Crystal; Space group; Case; Method; Cell volume per atom [A^3/atom]
NiPtAg2Cu4; P4/mmm; 1 + 1 superlattice; DFT (PBEsol); 13.0
Ba2F2BrCl; #99; superlattice period 1 + 1; revPBE; 26.6